DFT results

InGaZnO4 (amorphous), O atom (bonded to 1 In, 1 Ga and 1 Zn; 3.64 Å from the defect) at interstitial H (charge +1; as a hydroxyl; nearest metals Zn at 2.3 Å, Ga at 2.5 Å, Zn at 2.6 Å, Ga at 2.7 Å and Zn at 3.4 Å) by LAK on r2SCAN geometries (remark: such values missed their lab check; a learned potential made the glass) => quadrupole coupling C_Q of ¹⁷O 2.49 MHz